{"formula": "Cs2HgBr3Cl", "sg": "Cm", "xc": "DFT (LDA)", "remark": "doubtful", "directionally averaged hole effective mass (harmonic mean) [m_e]": 1.914}
{"formula": "BeMgSe2", "sg": "I-42d", "xc": "DFT (r2SCAN)", "directionally averaged hole effective mass (harmonic mean) [m_e]": 0.568}
{"formula": "ZnHfO3", "sg": "R3c", "xc": "DFT (r2SCAN)", "directionally averaged hole effective mass (harmonic mean) [m_e]": 2.720, "ω_max(Γ) of the simulation cell [1/cm]": 758.2}
{"formula": "Cs2Pb2Cl5Br", "sg": "Amm2", "xc": "r²SCAN+SOC", "directionally averaged hole effective mass (harmonic mean) [m_e]": 0.233}